Crystal	Case	Functional	Remark	Change in transition-state energy from the clean surface, with both energies relative to the gas [eV]
reaction Ni(CH2CHCH2)(Cp)* → Ni(CH2CHCH)(Cp)* + H* on Ni/Si-terminated NiSi(111) precovered with 2.6 N(CH3)2 per nm²	slab area 1.16 × 10⁻¹⁴ cm² per cell	optB88-vdW//rev-vdW-DF2	the same calculation in rev-vdW-DF2 missed its lab check on clean surfaces' barriers; the layer rearranges into a higher form than its reference, and a lower one may exist; the barrier may be too low, as DFT didn't follow the whole path; it binds differently on the clean surface	0.45
reaction O2* → 2 O* on Rh(111) precovered with 2.5 Me-amd per nm²	1.57 nm² cell, Me-amd: N,N'-dimethylacetamidinate	rev-vdW-DF2	this method missed its lab check on clean surfaces' barriers; the clean surface's value is doubtful; the clean surface's cell may differ in width	-0.32
reaction Ru(MeCp)2* → Ru(MeCp)* + (MeCp)* on Ru(0001) precovered with 7.5 CO per nm²	slab area 1.59 × 10⁻¹⁴ cm² per cell	r2SCAN+rVV10//rev-vdW-DF2	the same calculation in rev-vdW-DF2 missed its lab check on clean surfaces' barriers; the clean surface was searched harder than the layer; the clean surface's value is doubtful	-0.22
the reaction AlCl3* → AlCl2* + Cl* on Al-terminated RuAl(100) precovered with 1.9 dmbd per nm²	1.61 nm² cell, dmbd: 2,3-dimethylbutadiene	RPBE//rev-vdW-DF2	the saddle has no imaginary mode on a rigid slab; the layer rearranges into a higher form than its reference, and a lower one may exist; the clean surface's cell may differ in width; the clean surface's value is doubtful	1.20
the reaction SiHCl3* → SiHCl2* + Cl* on Si-terminated tetragonal WSi2(112) precovered with 14.5 F per nm²	1.24 nm² cell	optB88-vdW//rev-vdW-DF2	the same calculation in rev-vdW-DF2 missed its lab check on clean surfaces' barriers; the layer has a lower arrangement that the search missed; the surface itself rearranges; counts from the reactant's rearranged layer; the top may be too high, as its layer is in a higher form than the reactant's; may include a further rebuilding of the surface; only an estimate, as no saddle converged; it binds differently on the clean surface	1.55
the reaction Ir(CH2CHCHCH2)(Cp)* → Ir(cyclo[CCHCHCHCH])(CH2CHCHCH2)* + H* on Ir(111) precovered with 1.9 (Cp) per nm²	1.61 nm² cell	optB88-vdW//rev-vdW-DF2	the same calculation in rev-vdW-DF2 missed its lab check on clean surfaces' barriers; the layer has a lower arrangement that the search missed; it binds differently on the clean surface	-0.13
the reaction MoF5* + Si* → MoF4* + SiF* on Si-terminated tetragonal MoSi2(112) precovered with 16.9 Si per nm²	1.24 nm² cell	optB88-vdW//rev-vdW-DF2	the same calculation in rev-vdW-DF2 missed its lab check on clean surfaces' barriers; the layer has a lower arrangement that the search missed; the surface itself rearranges; the layer rearranges into a lower form than its reference; the clean surface was searched harder than the layer	0.82
elementary step HCHO* → CH2* + O* on EtCp-covered Mo(110) (2.3 EtCp nm⁻²)	slab area 1.75 × 10⁻¹⁴ cm² per cell	r2SCAN+rVV10//rev-vdW-DF2	the same calculation in rev-vdW-DF2 missed its lab check on clean surfaces' barriers; the clean surface's cell may differ in width	0.08
decomposition of Si3H8* to SiH3SiH2SiH2* + H* over Co/Si-terminated CoSi(100) in the presence of coadsorbed PF3 (4.3 nm⁻²)	slab area 1.17 × 10⁻¹⁴ cm² per cell	r2SCAN+rVV10//rev-vdW-DF2	the same calculation in rev-vdW-DF2 missed its lab check on clean surfaces' barriers; the slab's lower magnetic state isn't used; the clean surface's value is doubtful	2.39
the reaction SiH2Cl2* → SiH2Cl* + Cl* on Si-terminated TaSi2(10-12) precovered with 7.9 Br per nm²	1.53 nm² cell	optB88-vdW//rev-vdW-DF2	the same calculation in rev-vdW-DF2 missed its lab check on clean surfaces' barriers; the layer has a lower arrangement that the search missed; the surface itself rearranges; the layer rearranges into a higher form than its reference, and a lower one may exist; may include a further rebuilding of the surface; only an estimate, as no saddle converged; it binds differently on the clean surface	2.62
reaction AlI3* → AlI2* + I* on Al-terminated γ-TiAl(110) precovered with 8.8 Cl per nm²	slab area 1.37 × 10⁻¹⁴ cm² per cell	optB88-vdW//rev-vdW-DF2	the same calculation in rev-vdW-DF2 missed its lab check on clean surfaces' barriers; the layer has a lower arrangement that the search missed; the surface itself rearranges; the layer rearranges into a higher form than its reference, and a lower one may exist; the search may have missed a lower arrangement of the layer; may include a further rebuilding of the surface; the layer is metastable; the clean surface's value is doubtful; it binds differently on the clean surface	1.39
the reaction TaI5* → TaI4* + I* on Al-terminated Al3Ta(110) precovered with 5.0 C2H5 per nm²	1.4 nm² cell	RPBE//rev-vdW-DF2	the layer rearranges into a higher form than its reference, and a lower one may exist; it binds differently on the clean surface	2.28
reaction AlCl3* → AlCl2* + Cl* on Al-terminated θ-CuAl2(001) precovered with 3.8 (Cp) per nm²	slab area 1.83 × 10⁻¹⁴ cm² per cell	RPBE//rev-vdW-DF2	the surface itself rearranges; the layer rearranges into a higher form than its reference, and a lower one may exist; the search may have missed a lower arrangement of the layer; only an estimate, as no saddle converged; it binds differently on the clean surface; the clean surface's cell may differ in width	2.55
reaction Si2Cl6* → 2 SiCl3* on Si-terminated CoSi2(111) precovered with 1.3 iPr-amd per nm²	1.49 nm² cell, iPr-amd: N,N'-diisopropylacetamidinate	optB88-vdW//rev-vdW-DF2	the same calculation in rev-vdW-DF2 missed its lab check on clean surfaces' barriers; only an estimate, as no saddle converged; the clean surface's cell may differ in width; the clean surface's value is doubtful; it binds differently on the clean surface	0.22
the reaction SiH3CH3* → CH3* + SiH3* on Si-terminated MnP-type RhSi(011) (axes b < a < c) precovered with 8.8 CH3 per nm²	1.58 nm² cell	RPBE//rev-vdW-DF2	the layer has a lower arrangement that the search missed; counts from the reactant's rearranged layer; the top may be too high, as its layer is in a higher form than the reactant's; the search may have missed a lower arrangement of the layer; only an estimate, as no saddle converged; it binds differently on the clean surface	2.29
the reaction Si2H6* → 2 SiH3* on Si-terminated Mo3Si(110) precovered with 3.0 CO per nm²	1.35 nm² cell	RPBE//rev-vdW-DF2	the clean surface's value is doubtful	0.08
reaction SiH2I2* → SiH2I* + I* on Si-terminated PtSi(011) (axes b < a < c) precovered with 3.8 CH3 per nm²	slab area 1.58 × 10⁻¹⁴ cm² per cell	optB88-vdW//rev-vdW-DF2	the same calculation in rev-vdW-DF2 missed its lab check on clean surfaces' barriers; it binds differently on the clean surface	-0.01
reaction SiH3CH3* → CH3* + SiH3* on Ni-terminated δ-Ni2Si(100) (axes b < a < c) precovered with 2.9 PF3 per nm²	slab area 1.05 × 10⁻¹⁴ cm² per cell	optB88-vdW//rev-vdW-DF2	the same calculation in rev-vdW-DF2 missed its lab check on clean surfaces' barriers; the barrier may be too high, as the path starts above the reactants' lowest state; the layer rearranges into a higher form than its reference, and a lower one may exist; the clean surface's value is doubtful	0.35
reaction Ti(N(CH3)2)3(Cp)* → Ti(N(CH3)2)2(Cp)* + N(CH3)2* on Si-terminated C54-TiSi2(111) precovered with 2.8 (Cp) per nm²	slab area 1.82 × 10⁻¹⁴ cm² per cell	rev-vdW-DF2	this method missed its lab check on clean surfaces' barriers; it binds differently on the clean surface	1.22